[B2GP-PLYP-D3(BJ)//ωB97X-D3(BJ)] the gas-phase ion-pair formation e⁻ + GaH2(OtBu) → GaH2⁻ + OtBu⁺ (rearranged) + e⁻ (remark: not checked against measurements): thermochemical reaction threshold ΔE(0 K) = 8.93 eV
[r2SCAN + Boltzmann transport] Cu-terminated θ-CuAl2(001) with a flat, clean surface, primitive surface cell (remark: this method missed its lab check on pure metals): diffusivity of surface scattering, 1 - p (0 if perfectly specular) = 0.192, slope of film resistivity versus inverse thickness per surface, thick-film limit = 3.83 μΩ cm nm, pre-relaxation diffuseness 1 - p of electron scattering (0 if perfectly specular) = 0.184, thickness-normalized surface resistivity contribution, Δρ·t per surface, thick film, hypothetical perfectly diffuse surface = 19.90 μΩ cm nm
[r2SCAN + defect scattering theory] RuAl (ruthenium aluminide) (space group Pm-3m), F substituting for Ru in an off-center position (remark: not checked against measurements): residual resistivity per atomic percent in the dilute limit = 9.55 μΩ cm per at.%
[transition-state theory on HSE06-D3(BJ)//r2SCAN+rVV10] a-HfO2 with a surface OH coverage of 6.7 per nm², reaction O-H* + HfCp(NMe2)3 → O-Hf(NMe2)3* + CpH (HfCp(NMe2)3 = (cyclopentadienyl)tris(dimethylamido)hafnium), 1.19 nm² cell, gas at 10 Pa (remark: r2SCAN+rVV10 missed its lab check on sticking probabilities; a higher saddle may lie on the way; crowded by its periodic images; includes a rearrangement of the surface; one patch of a glass that a learned potential made; other bonds change too; with estimated vibrations): log10 of the net rate per site in s⁻¹ at 150 °C, ignoring competing reactions = -0.9, log10 of the net rate per site in s⁻¹ at 250 °C, ignoring competing reactions = -1.5, log10 of the net rate per site in s⁻¹ at 350 °C, ignoring competing reactions = -2.4, log10 of the net rate per site in s⁻¹ at 450 °C, ignoring competing reactions = -3.0